DFT results

Q: What does HSE06 on r2SCAN+rVV10 geometries give for a free-standing (001) film of 8 cation layers cut from monoclinic (P21/c) Hf0.5Zr0.5O2 (Hf and Zr in alternate planes, in-plane lattice relaxed, with areas as cut, bare) (remark: not checked against measurements)?
A: The surface energy (mean of both faces) is 1.38 J/m2, the energy relative to the bulk monoclinic (P21/c) phase is 286.5 meV per cation, the energy of the crystal that it was cut from relative to the bulk monoclinic (P21/c) phase is 0.1 meV per cation and the magnitude of the difference between its faces' vacuum levels is 0.18 eV.

Q: What does one-shot HSE06 on r2SCAN+rVV10 orbitals and geometries give for a free-standing ZrO$_2$ slab (parent phase: antipolar orthorhombic Pbca, orientation: (011), cation layers: 8) (Miller indices referred to a 10.1 × 5.3 × 5.1 Å cell, 3 H$_2$O adsorbed per 74 Å² surface cell on each side) (remark: the same calculation in r2SCAN+rVV10 missed its lab check)?
A: The surface energy (mean of both faces, relative to the crystal and free H2O at 0 K) is 0.47 J/m2 and the energy change from the bare film (per H2O taken up, negative if favorable) is -1.750 eV.

Task: estimate the PBEsol on r2SCAN+rVV10 geometries result for free-standing wz-ZnO(10$\bar{1}$0) (bulk space group P6_3mc, thickness of 5 cation layers) (unpassivated) (remark: not checked against measurements).
Answer: surface energy (mean of both faces) 1.00 J/m2, energy relative to the bulk wurtzite (P63mc) phase 209.7 meV per cation and magnitude of the difference between its faces' vacuum levels 0.01 eV

Q: What does LDA on r2SCAN+rVV10 geometries give for a free-standing θ-Al$_2$O$_3$(001) slab (C2/m) with 6 cation layers (hkl for a 11.8 × 2.9 × 5.6 Å cell, 2×1 in-plane cell, +3 HF per face per 34 Å²) (remark: not checked against measurements)?
A: The surface energy (mean of both faces, relative to the crystal and free HF at 0 K) is -1.24 J/m2, the energy relative to the bulk α (corundum, R-3c) phase and free HF at 0 K is -92.4 meV per cation, the energy of the crystal that it was cut from relative to the bulk α (corundum, R-3c) phase is 127.8 meV per cation and the energy change from the bare film (per HF taken up, negative if favorable) is -2.758 eV.

Task: estimate the r2SCAN+rVV10//rev-vdW-DF2 result for the (201) facet of PtSi (platinum silicide) [No. 62] (outer planes as cut: Pt/Si/Si/Pt at depths of 0.0/0.3/0.6/0.9 Å, axes: 5.7 × 3.6 × 6.0 Å) (remark: not checked against measurements).
Answer: surface energy 1.92 J/m2

Q: What does one-shot HSE06 on r2SCAN+rVV10 orbitals and geometries give for a free-standing (0001) film of 4 cation layers cut from wurtzite (P63mc) AlN (2×2 cell, with 3 × (OH⁻ added on the positive face and H⁺ added on the negative face) per 33 Å² cell) (remark: not checked against measurements)?
A: The surface energy (mean of both faces, relative to the crystal and free H2O at 0 K) is -0.06 J/m2 and the energy relative to the bulk wurtzite (P63mc) phase and free H2O at 0 K is -14.9 meV per cation.

Task: estimate the rev-vdW-DF2 result for Mo$_3$Al (111) [No. 223] (outer planes as cut: Mo3/Al/Mo3/Al at depths of 0.0/0.7/1.4/2.1 Å) (remark: not checked against measurements).
Answer: surface energy (at mid-range chemical potentials) 3.54 J/m2, surface energy (Al-poor limit) 3.48 J/m2 and surface energy (Al-rich limit) 3.59 J/m2

Q: What does r2SCAN on r2SCAN+rVV10 geometries give for a cubic GaN (110) slab model (rock salt, Fm-3m, 12 cation layers, no substrate) (unpassivated) (remark: not checked against measurements; it may have no barrier to the lower form; only metastable)?
A: The surface energy (mean of both faces) is 1.47 J/m2, the energy relative to the bulk wurtzite (P63mc) phase is 1121.2 meV per cation and the magnitude of the difference between its faces' vacuum levels is 0.00 eV.

Task: estimate the r2SCAN on r2SCAN+rVV10 geometries result for an isolated slab with 8 metal-atom layers built from bulk ferroelectric Pca21 HfO$_2$ in the (101) orientation (polarization axis c, +1.5% applied biaxial strain, 1 OH⁻ bound to the positively poled surface and as many H⁺ to the negatively poled one per 37 Å² cell) (remark: not checked against measurements).
Answer: surface energy (mean of both faces, relative to the equally strained crystal and free H2O at 0 K) 1.36 J/m2, energy relative to the bulk monoclinic (P21/c) phase without strain and free H2O at 0 K 471.2 meV per cation, energy of the equally strained crystal that it was cut from relative to the bulk monoclinic (P21/c) phase without strain 74.1 meV per cation and energy change from the bare film (per pair of charges put on the faces, taking up H2O, negative if favorable) -3.072 eV

Q: What does optB88-vdW//rev-vdW-DF2 give for Rh$_2$Si (101) [No. 62] (outer planes as cut: Si/Rh/Rh/Rh at depths of 0.0/0.2/0.5/0.7 Å, number 1 by rising energy of 2 such terminations, which differ deeper down, axes: 5.5 × 3.9 × 7.4 Å) (remark: not checked against measurements)?
A: The surface energy (at mid-range chemical potentials) is 2.05 J/m2.

Task: estimate the RPBE//rev-vdW-DF2 result for the (10$\bar{1}$3) facet of VSi$_2$ (vanadium disilicide) [No. 180] (outer planes as cut: V2/Si/Si2/V at depths of 0.0/0.3/0.6/0.9 Å) (remark: not checked against measurements).
Answer: surface energy (at mid-range chemical potentials) 2.47 J/m2

Task: estimate the r2SCAN+rVV10 result for an isolated SnO$_2$(100) slab of 6 cation planes built from the α-PbO$_2$-like Pbcn phase (indexed with a = 4.7 Å, b = 5.7 Å, c = 5.2 Å, no adsorbates) (remark: not checked against measurements).
Answer: surface energy (mean of both faces) 2.15 J/m2, energy relative to the bulk rutile (P42/mnm) phase 710.8 meV per cation, energy of the crystal that it was cut from relative to the bulk rutile (P42/mnm) phase 41.3 meV per cation and magnitude of the difference between its faces' vacuum levels 0.00 eV

Task: estimate the one-shot HSE06 on r2SCAN+rVV10 orbitals and geometries result for a freestanding (001)-oriented brookite (Pbca) TiO$_2$ film 6 cation layers thick (indexed using lattice parameters 9.2, 5.4 and 5.1 Å, applied biaxial strain of +2%, nothing adsorbed) (remark: not checked against measurements).
Answer: surface energy (mean of both faces, relative to the equally strained crystal) 0.82 J/m2

Q: What does LDA on rescaled PBEsol geometries give for the (2 2 $\bar{1}$)-oriented surface of MoSi$_2$ (molybdenum disilicide) (C11b structure, unreconstructed, vicinal to (110), second lowest-energy edge termination in PBEsol at midway chemical potentials, whose least coordinated atom is Si with 5 neighbours, stoichiometric) (remark: not checked against measurements)?
A: The surface energy is 2.66 J/m2.

Q: What does rev-vdW-DF2 give for CuAl (100) [No. 12] (outer planes as cut: Al/Al/Cu/AlCu at depths of 0.0/0.3/0.5/1.5 Å, axes: 12.1 × 4.1 × 6.9 Å) (remark: not checked against measurements)?
A: The surface energy (at mid-range chemical potentials) is 1.59 J/m2, the surface energy (Al-poor limit) is 1.65 J/m2 and the surface energy (Al-rich limit) is 1.54 J/m2.

Q: What does r2SCAN+rVV10//rev-vdW-DF2 give for the (101) facet of Pt$_2$Si (diplatinum silicide) [No. 139] (outer planes as cut: Pt/Si/Pt/Pt at depths of 0.0/0.8/1.7/3.3 Å, axes: 4.0 × 4.0 × 6.0 Å) (remark: not checked against measurements)?
A: The surface energy is 1.70 J/m2.

Task: estimate the r2SCAN on r2SCAN+rVV10 geometries result for an unsupported ($\bar{2}$01) thin film of β-phase (C2/m) Ga$_2$O$_3$ with a thickness of 6 cation layers (hkl for a 12.2 × 3.0 × 5.8 Å cell, 2×1 in-plane cell, +1 NH$_3$ per face per 45 Å²) (remark: not checked against measurements).
Answer: surface energy (mean of both faces, relative to the crystal and free NH3 at 0 K) 0.63 J/m2, energy relative to the bulk β (C2/m) phase and free NH3 at 0 K 146.4 meV per cation and energy change from the bare film (per NH3 taken up, negative if favorable) -1.266 eV

Task: estimate the rev-vdW-DF2 result for the (100) surface of CuAl2 [I4/mcm] (outer planes as cut: Al2/Al2/Cu2/Al2 at depths of 0.0/1.1/2.1/3.0 Å, axes: 6.0 × 6.0 × 4.9 Å) (remark: not checked against measurements).
Answer: surface energy (at mid-range chemical potentials) 1.27 J/m2, surface energy (Al-poor limit) 1.30 J/m2 and surface energy (Al-rich limit) 1.24 J/m2

Task: estimate the LDA on rescaled PBEsol geometries result for the (3 $\bar{1}$ 1)-oriented surface of Cu (copper) [No. 225] (stepped surface with (100) terraces, unreconstructed) (remark: not checked against measurements).
Answer: surface energy 2.09 J/m2

Task: estimate the optB88-vdW//rev-vdW-DF2 result for the (10-12) surface of NbSi2 [P6422] (outer planes as cut: NbSi/Nb/NbSi/Si at depths of 0.0/0.5/0.9/1.3 Å) (remark: not checked against measurements).
Answer: surface energy (at mid-range chemical potentials) 2.72 J/m2

Q: What does rev-vdW-DF2 give for the (201) facet of TiSi (titanium monosilicide) [No. 62] (outer planes as cut: Si/TiSi/Ti/Ti at depths of 0.0/0.6/1.2/1.3 Å, axes: 6.5 × 3.6 × 5.0 Å) (remark: not checked against measurements)?
A: The surface energy is 2.56 J/m2.